DFT results

| Formula | Space group | Method | Remark | Heat of formation [eV per atom] |
|---|---|---|---|---|
| Ba1 I3 K1 | Pnma, No. 62 | DFT-r2SCAN | - | -2.0 |
| Ba1 Cu1 O2 | Cmmm, No. 65 | MACE-MPA-0 (machine-learned potential) | - | -1.7 |
| Ni1 Pd2 Pt1 Si4 | Pm, No. 6 | MACE-MPA-0 (machine-learned potential) | - | -0.6 |
| NaBiO2 | R-3m | DFT-PBEsol | doubtful: it includes the strain energy of another functional's geometry | -1.2 |